Q: What does r2SCAN give for the (10-11) face of TiTaN2 (P6_3/mmc)?
A: The γ_surf is 2.19 J/m^2.